According to r2SCAN, V_W^{0} in a sheet of WTaS3Se (36-atom simulation cell) has a height between the outermost atoms of 3.571 Å, a mean outward shift of the defect site's first shell of neighbours of 0.059 Å and a largest shift of a host atom of 0.402 Å.
At the r2SCAN level, N_O in a sheet of CrOCl (chromium(III) oxychloride) (with 12.5% nitrogen) shows a height between the outermost atoms of 5.054 Å, a mean distance from the doped site to its 4 nearest neighbours of 1.967 Å and a change in area per atom of 0.423 %.
According to r2SCAN, a neutral vanadium antisite on the Mn site in a sheet of Mn3VTe8 (36-atom simulation cell) has a height between the outermost atoms of 3.366 Å, a mean outward shift of the defect site's first shell of neighbours of 0.044 Å and a largest shift of a host atom of 0.221 Å.
At the PBEsol level, a (100) film of PdZr2H2 (around 8 angstroms thick, outermost hydrogen swapped out for bromine) shows a height between the outermost atoms of 8.563 Å and a distance from a replaced site to the nearest atom of the rest of the film of 2.714 Å.
According to HSE06, a neutral Ni-on-Se antisite in a sheet of NiSe2 (36-atom cell) has a height between the outermost atoms of 2.743 Å, a mean outward shift of the defect site's first shell of neighbours of 0.381 Å and a largest shift of a host atom of 0.384 Å.
According to r2SCAN, Sn_Ga in a sheet of GaNi3Te2 (with 25% tin) has a height between the outermost atoms of 5.010 Å, a mean distance from the doped site to its 3 nearest neighbours of 2.403 Å and a change in area per atom of 1.954 %.
According to r2SCAN, V_Rh^{0} in a sheet of GeRhTe3 (30-atom simulation cell) has a height between the outermost atoms of 3.622 Å, a mean outward shift of the defect site's first shell of neighbours of 0.234 Å and a largest shift of a host atom of 0.242 Å.
According to PBEsol, a (111) film of TaH2 (about 10 Å thick, with N for the outermost H) has a height between the outermost atoms of 9.607 Å and a distance from a replaced site to the nearest atom of the rest of the film of 2.018 Å.
At the HSE06 level, Pd_Te^{0} in a sheet of Pd2PtTe3Se3 (36-atom simulation cell) shows a height between the outermost atoms of 2.775 Å, a mean outward shift of the defect site's first shell of neighbours of 0.009 Å and a largest shift of a host atom of 0.113 Å.
According to r2SCAN, Mo_S^{0} (next to 2 Mo and 1 Ti) in a sheet of ReMoTiS6 (27-atom simulation cell) has a height between the outermost atoms of 3.441 Å, a mean outward shift of the defect site's first shell of neighbours of 0.281 Å and a largest shift of a host atom of 0.763 Å.
At the HSE06 level, V_Se^{0} (site 1 of 4) in a sheet of Mo3S2Se4 (27-atom simulation cell) shows a height between the outermost atoms of 3.400 Å, a mean outward shift of the defect site's first shell of neighbours of -0.033 Å and a largest shift of a host atom of 0.088 Å.
According to PBEsol, a (001) film of RhMg2Ca8 (film thickness ~13 Å, plane indexed on the ordered lattice, Ba replacing the outermost Ca atoms) (remark: doubtful: the pseudopotential, basis or grid may have caused an error) has a height between the outermost atoms of 12.59 Å and a distance from a replaced site to the nearest atom of the rest of the film of 2.925 Å.
At the PBEsol level, a (100) film of Ba2OHI (film thickness ~12 Å, plane indexed on the ordered lattice, Pb replacing the outermost Ba atoms) shows a height between the outermost atoms of 9.620 Å and a distance from a replaced site to the nearest atom of the rest of the film of 2.228 Å.
At the PBEsol level, V_Se^{0} (6-fold site) in a sheet of Sb3Se4 (28-atom simulation cell) shows a height between the outermost atoms of 10.02 Å, a mean outward shift of the defect site's first shell of neighbours of -0.459 Å and a largest shift of a host atom of 2.571 Å.
According to r2SCAN, a neutral S vacancy in a sheet of Hf3S3Se2Te (36-atom cell) has a height between the outermost atoms of 3.465 Å, a mean outward shift of the defect site's first shell of neighbours of 0.420 Å and a largest shift of a host atom of 0.430 Å.
At the r2SCAN level, V_Se^{0} (site 3 of 4) in a sheet of WTa3Se8 (36-atom simulation cell) shows a height between the outermost atoms of 3.654 Å, a mean outward shift of the defect site's first shell of neighbours of -0.139 Å and a largest shift of a host atom of 0.270 Å.